{"formula": "CTb2Te", "sg": "P63/mmc", "xc": "r²SCAN", "remark": "4f moments left out", "net moment [μB per atom]": 0.0}